First-principles data

Q: What does DFT (r2SCAN) give for a substitutional iron impurity at the germanium site in rutile germania?
A: The distance between Fe and its nearest neighbor O in the +1 charge state is 1.84 Å, the Fe off-site displacement, q = +1 is 0.00 Å, the distance between Fe and its nearest neighbor O in the 0 charge state is 1.87 Å, the Fe off-site displacement, q = 0 is 0.00 Å, the distance between Fe and its nearest neighbor O in the -1 charge state is 1.96 Å and the Fe off-site displacement, q = -1 is 0.00 Å.

Q: What does DFT (r2SCAN) give for an O atom (bonded to 2 Ga; to 3 Ga without the defect; 2.68 Å from the defect) at an O vacancy holding one H (charge +1; as H on metal; the missing O was bonded to 3 Ga; nearest metals Ga at 1.8 Å, Ga at 2.3 Å, Ga at 3.1 Å, Zn at 3.1 Å and Ga at 3.5 Å) in amorphous Ga-Zn oxide (Ga:Zn = 5:1) (remark: not checked against measurements; a learned potential made the glass; without the cell's charged background, about 0.2 eV higher per unit of positive charge; with the core hole its sign may differ)?
A: The initial-state O 1s binding energy relative to the average for oxygen in the defect-free film is -0.57 eV and the initial-state chemical shift of the O 1s XPS binding energy from the same atom's defect-free value is -0.22 eV.

Q: What does CCSD(T)//ωB97X-D3(BJ) give for the gas-phase ion-pair formation e⁻ + Mg(NH2)(OtBu) → Mg(NH2)⁻ + OtBu⁺ (rearranged) + e⁻ (remark: not checked against measurements)?
A: The thermodynamic threshold energy at 0 K is 9.18 eV.

Q: What does PBEsol on r2SCAN geometries give for an extra Ru atom in amorphous Ta50N32O18 (relaxed from the largest voids, mean over sites) (remark: not checked against measurements; a learned potential made the glass; an estimate, as the glass settled further at some sites; the glass settled further at some sites)?
A: The solution energy referenced to bulk Ru is 0.72 eV.

Q: What does HSE06 on r2SCAN geometries give for an O atom (bonded to 3 Ga at 1.85 to 1.91 Å) in amorphous Ga-Zn oxide (Ga:Zn = 1:1) (defect-free, quenched sample 7) (remark: such values missed their lab check; a learned potential made the glass)?
A: The electric quadrupole coupling constant C_Q of the O-17 nucleus is 5.78 MHz.

Task: estimate the RPBE result for cobalt (Co) [P6<sub>3</sub>/mmc] (stretched equally in all directions within (0001), thickness unconstrained).
Answer: true stress averaged over the two in-plane directions at ε<sub>biax</sub> = 12% 21.8 GPa, true stress averaged over the two in-plane directions at ε<sub>biax</sub> = 14% 21.3 GPa and true stress averaged over the two in-plane directions at ε<sub>biax</sub> = 16% 20.2 GPa

Task: estimate the DFT (LDA) result for a bilayer of α-In2Se3-type Al2Se3 (fourfold side down) on α-In2Se3-type Al2Se3 (fourfold side up) in AcBbA AcCbA stacking (stacking sequence read from the bottom up, capital letters denote anions) (remark: not checked against measurements).
Answer: energy relative to AcBbA BaAcB stacking 52.74 meV per unit cell and van der Waals gap (distance between facing atomic planes) 3.878 Å

Task: estimate the r2SCAN on HSE06 geometries result for Pt on Si's site next to Zn on Si's site in diamond cubic Si [Fd-3m] (charge -1, spin 1/2, about Cs symmetry, nucleus: Zn with 3 Si at 2.35 to 2.37 Å and 1 Pt at 2.54 Å, part of the defect, 2.54 Å from the atom with the most spin) (remark: sensitive to the k-mesh; rough, as it's sensitive to the k-mesh; the isotropic part lacks core polarization).
Answer: ⁶⁷Zn isotropic hyperfine interaction A<sub>iso</sub> -9.53 MHz and b(⁶⁷Zn) (hyperfine convention A∥ = a + 2b) 2.10 MHz